3R-NbS2 (R3m), scheme: MBD-FI, parts: layers / HSE06+TS (on r²SCAN+rVV10's structures) / exfoliation energy in HSE06+TS: 35.6 meV/Å²
Sn₃S₄ (C2/m, no. 12), scheme: MBD-FI, parts: layers / HSE06+TS (on r²SCAN+rVV10's structures) / exfoliation energy in HSE06+TS: 27.6 meV/Å²
HfSe₃ (P2₁/m, no. 11), scheme: MBD-FI, parts: layers / HSE06+TS (on r²SCAN+rVV10's structures) / exfoliation energy in HSE06+TS: 24.7 meV/Å²